Calculated properties

Mo(CO)6 adsorbed on H-passivated Si(100)-2×1 with each dimer atom bonded to one H (lateral cell area: 1.18 nm²) was studied in transition-state theory on HSE06-D3(BJ)//r2SCAN+rVV10 (remark: not checked against measurements), where its log10 of the molecular desorption rate constant in s⁻¹ at 150 °C equals 11.4, its log10 of the molecular desorption rate constant in s⁻¹ at 250 °C equals 12.4 and its log10 of the molecular desorption rate constant in s⁻¹ at 350 °C equals 13.1.
the gas-phase ligand exchange Rh(CH2CHCH2)3 + Al(CH3)2Cl → Rh(CH2CHCH2)2Cl + Al(CH2CHCH2)(CH3)2 was studied in transition-state theory with Eckart tunneling on r2SCAN-D4//ωB97X-D3(BJ) (remark: not checked against measurements; in ωB97M-V at 300 °C it's limited by the products' separation, so only an upper bound), where its log₁₀ of the second-order rate constant (cm³ molecule⁻¹ s⁻¹) in the infinite-pressure limit at 100 °C equals -23.5, its log₁₀ of the second-order rate constant (cm³ molecule⁻¹ s⁻¹) in the infinite-pressure limit at 200 °C equals -20.2, its log₁₀ of the second-order rate constant (cm³ molecule⁻¹ s⁻¹) in the infinite-pressure limit at 300 °C equals -18.2 and its log₁₀ of the second-order rate constant (cm³ molecule⁻¹ s⁻¹) in the infinite-pressure limit at 400 °C equals -17.5.
heavily carbon-doped GaAs (F-43m, 1.4×10²¹ dopant atoms/cm³ on 6.25% of the gallium sites) (periodic charge-neutral doping, pristine r2SCAN lattice constants, SOC not included) was studied in HSE06 on r2SCAN geometries (remark: not checked against measurements), where its calculated undoped host band gap equals 1.300 eV.
A complex of N on the C site and a missing Si atom in 4H-SiC (P6_3mc, no. 186) (4H polytype, charge -1, spin 1, on the hexagonal site of C and the quasi-cubic site of Si, about Cs symmetry, nucleus: Si with 4 C at 1.82 to 1.90 Å, 1.82 Å from the atom with the most spin, mean of 2 alike, the lower in isotropic coupling's size of 2 such) was studied in DD-PBE0 on HSE06 geometries (remark: the isotropic part lacks core polarization), where its ²⁹Si Fermi contact term equals 12.5 MHz and its ²⁹Si anisotropic HFCC A_aniso (A∥ = A_iso + 2A_aniso) equals 0.09 MHz.
a single Cu adatom on Mo(110) with Zn in a quarter of its top layer was studied in transition-state theory on PBEsol with r2SCAN+rVV10's prefactor (remark: not checked against measurements; the added element's arrangement is assumed; the prefactor is assumed, and may be tenfold off), where its Γ_ex per path for adatom exchange with a surface atom at 25 °C equals 0.062 s⁻¹, its Γ_ex per path for adatom exchange with a surface atom at 100 °C equals 32 s⁻¹, its Γ_ex per path for adatom exchange with a surface atom at 250 °C equals 40000 s⁻¹ and its Γ_ex per path for adatom exchange with a surface atom at 400 °C equals 2.1e+06 s⁻¹.
Within ωB97X-D3(BJ), the reactant complex of the gas-phase oxidative addition Ir(MeCp) + SiH2Cl2 → Ir(SiH2Cl)(MeCp)Cl (2S+1 = 3) is found to have a Si–Cl distance (bond broken in the reaction) of 2.05 Å, a Mayer bond order for the silicon–chlorine bond that undergoes cleavage in the reaction of 1.14, an Ir–Si distance (bond formed in the reaction) of 5.29 Å, an Ir-Si Mayer bond order (bond formed by the reaction) of 0.00, an Ir–Cl distance (bond formed in the reaction) of 5.69 Å and an Ir-Cl Mayer bond order (bond formed by the reaction) of 0.00.
Within HSE06 on r2SCAN geometries, an O atom (bonded to 1 In and 3 Zn; 3.86 Å from the defect) at interstitial H (charge +1; as a hydroxyl; nearest metals Zn at 2.4 Å, In at 2.5 Å, In at 2.7 Å, Ga at 3.0 Å and In at 3.0 Å) in amorphous oxide with a metal composition of In:Ga:Zn = 3:1:2 (remark: such values missed their lab check; a learned potential made the glass; the sign means little, as η is near 1) is found to have a C_Q (e²qQ/h) of ¹⁷O of 2.70 MHz.
The reaction N-H* + BuCCH → N-(BuCCH·H)* (BuCCH = 1-hexyne) on amorphous Si3N4 with 4.3×10¹⁴ cm⁻² NH2 and 4.3×10¹⁴ cm⁻² NH (lateral cell area: 1.16 nm²) was studied in r2SCAN+rVV10 (remark: not checked against measurements; its edge-sharing tetrahedra may be unusually reactive; one patch of a glass that a learned potential made; the slab has a lower form), where its ΔE_rxn (separated reactants → adsorbed products) equals -1.89 eV.
an O vacancy with added 2 H near the interface of amorphous SiO2 on amorphous InGaZnO4 (model 2) (1.8 Å into the amorphous SiO2 from interface 2) was studied in hybrid DFT (HSE06) (remark: one site in one model; the passivant doesn't stay bonded at the defect; its depth differs with its charge; not checked against measurements), where its binding energy of 2 H atoms relative to separate interstitials 5.0 Å into amorphous SiO2 (positive if bound), Fermi level at the amorphous InGaZnO4 valence-band edge equals 0.59 eV.
Within ωB97X-D3(BJ), the transition state of the gas-phase oxidative addition RhCp + NH3 → RhH(NH2)Cp (reaction path with spin multiplicity 3) is found to have a magnitude of the imaginary vibrational frequency of 1085 cm⁻¹, a q_Hirshfeld (first reactant fragment) of 0.07 e and a net spin population on the first reactant fragment of 1.65.
a 5-layer stack of MoS2 in AbA CaC AbA BaB AbA stacking (stacking listed bottom to top, anions in uppercase) was studied in optB86b-vdW (remark: not checked against measurements), where its separation of the closest atomic planes of layers 1 and 2 (numbered bottom to top) equals 3.038 Å, its separation of the closest atomic planes of layers 2 and 3 (numbered bottom to top) equals 3.037 Å, its separation of the closest atomic planes of layers 3 and 4 (numbered bottom to top) equals 3.058 Å and its separation of the closest atomic planes of layers 4 and 5 (numbered bottom to top) equals 3.060 Å.
Within HSE06 on r2SCAN geometries, a Ga atom (neighbours O at 1.83, 1.87, 1.87 and 1.88 Å; nearest metal Ga at 3.01 Å; 4.72 Å from the defect) at an O vacancy (charge +1; the missing O was bonded to 1 In and 2 Ga; nearest metals In at 2.0 Å, Ga at 2.0 Å, Ga at 3.1 Å, Ga at 3.1 Å and Ga at 3.5 Å) in amorphous oxide of In and Ga in the atomic ratio 1:5 (remark: not checked against measurements; a learned potential made the glass; this method's Ga and In couplings were 30 to 70% too small in two measured radicals; the isotropic part lacks core polarization; this form is never the stable one in HSE06) is found to have an isotropic average Tr(A)/3 of the ⁶⁹Ga hyperfine tensor of 134 MHz, a smallest-magnitude principal value of the ⁶⁹Ga hyperfine tensor of 129 MHz, a principal value of A(⁶⁹Ga) with the second-largest magnitude of 130 MHz and a ⁶⁹Ga hyperfine coupling A_zz (largest-magnitude principal value) of 142 MHz.